DFT results

According to HSE06 + Boltzmann transport with a constant relaxation time, Ca3Ag8 [Im-3m] (relaxed using the r2SCAN functional) (remark: the same calculation in r2SCAN missed its lab check on Hall coefficients for a constant mean free path) has a low-field Hall coefficient R0 at T = 295 K of -4.49 ×10⁻¹⁰ m³/C.

At the DD-PBE0 on HSE06 geometries level, the nitrogen-boron pair (N(O)–B(Si)) in α-quartz silicon dioxide [P3221] (charge 0, spin 1, about C1 symmetry, nucleus: O with 2 Si at 1.59 to 1.62 Å, 2.63 Å from the atom with the most spin) (remark: the ground state is unsure; HSE06, which gave the structure, may spread the hole too far) shows a ¹⁷O isotropic hyperfine coupling constant of -7.35 MHz, an anisotropic part b of the ¹⁷O hyperfine interaction (A∥ = a_iso + 2b) of -2.15 MHz, a ¹⁷O CQ of -5.39 MHz and a site spin magnetisation (Voronoi-cell integration) of 0.025 electrons.

At the r2SCAN+rVV10//rev-vdW-DF2 level, NH2 adlayer on Si-terminated Mo3Si(110) (slab area 1.35 × 10⁻¹⁴ cm² per cell) (remark: not checked against measurements; the surface itself rearranges; at best metastable in rev-vdW-DF2; a forced packing, past saturation) shows an E_form per adsorbate (mean, 17.7 nm⁻², reference states NH3(g), H2(g)) of 0.28 eV.

At the ωB97M-V//ωB97X-D3(BJ) level, gaseous Ni(O)H (name: hydridooxonickel) (remark: not checked against measurements; a ground state's spin is unsure) shows an ionisation energy (vertical) of 10.86 eV, a first adiabatic ionization energy (cation relaxes to a rearranged structure) of 6.34 eV, an electron affinity at the fixed neutral geometry of 2.56 eV and an electron affinity E(optimized neutral) − E(optimized anion) of 2.67 eV.

At the rev-vdW-DF2//r2SCAN+rVV10 level, the reaction O-SiMe3* + ZnEt2 → O-ZnEt* + SiMe3Et (inhibitor's displacement; following O-H* + SiMe3(NMe2) → O-SiMe3* + HNMe2; the grafted Si is bonded to one O of the surface) on hydroxyl-covered α-Al2O3(0001) surface bearing 15.3 bridging OH groups nm⁻² (slab model with a 1.37 nm² lateral cell) (remark: not checked against measurements; a lower path may exist) shows an activation energy with respect to the adsorbed reactant of 3.38 eV, an energy of the transition state above the separated reactants of 2.79 eV, a barrier for the back reaction of the adsorbed products of 3.29 eV and an overall reaction barrier, maximum energy rise from any state to a subsequent state, including product desorption of 3.38 eV.

At the r2SCAN with spin–orbit coupling + Boltzmann transport with a constant mean free path level, K2Mg5Sn3 [I4/mmm] (r2SCAN structure) (remark: not checked against measurements) shows a Δρ⊥/ρ0 (orbital, averaged over three axes, Bλ = 100 T·nm) of 5.7 %, a Δρ⊥/ρ0 (orbital, averaged over three axes, Bλ = 1000 T·nm) of 170 %, an ordinary (orbital) longitudinal magnetoresistance averaged over three axes at a field–mean-free-path product of 100 T nm of 1.5 % and an ordinary (orbital) longitudinal magnetoresistance averaged over three axes at a field–mean-free-path product of 1000 T nm of 17 %.

At the RPBE-D3//r2SCAN+rVV10 level, EtSH adsorbed on a free monolayer of WSe2 (adsorbed without dissociation, 0.66/nm²) (remark: not checked against measurements) shows an adsorption energy, negative when adsorption is favourable of -0.40 eV.

At the r2SCAN+rVV10 level, a single Ir adatom at a B-type step on Ir(111) with Sn in every other edge site (remark: the adatom is metastable, as it's lower once it enters or rearranges the surface; the added element's arrangement is assumed) shows an energy change on moving from the terrace to the foot of the step of -1.093 eV.

According to rev-vdW-DF2, a 5-layer stack of MoS2 in AbA CaC BcB AbA BaB stacking (sites lettered from the bottom, anions in capitals) (remark: not checked against measurements) has a distance between neighboring atomic planes at the interface of layers 1 and 2 from the bottom of 3.018 Å, a distance between neighboring atomic planes at the interface of layers 2 and 3 from the bottom of 3.016 Å, a distance between neighboring atomic planes at the interface of layers 3 and 4 from the bottom of 3.017 Å and a distance between neighboring atomic planes at the interface of layers 4 and 5 from the bottom of 3.042 Å.

According to ωB97M-V//r2SCAN+rVV10, SiF4/anatase-TiO2(101), clean surface (adsorbed without dissociation, 0.86/nm²) (remark: not checked against measurements; at best metastable, as a reacted form is lower in r2SCAN+rVV10) has an adsorption energy, negative when adsorption is favourable of -0.75 eV.

According to rev-vdW-DF2, SiH3* on mixed Ru/Si-terminated RuSi(110) (CsCl structure) has a Bader charge on the adsorbate (net) of 0.11 e, a work function change upon adsorption at one adsorbate per 0.97 nm² of -0.06 eV and a largest harmonic frequency of the adsorbed species of 2110 cm^-1.

According to HSE06 at r2SCAN's lattice, phosphorus replacing gallium in α-gallium(III) nitride (charge +2, C3v symmetry, local vibrational mode: the 3rd highest of 5, mainly a stretch of N-P) (remark: may lie within the host's longitudinal optical band) has a vibrational frequency in the harmonic approximation of 798 cm^-1.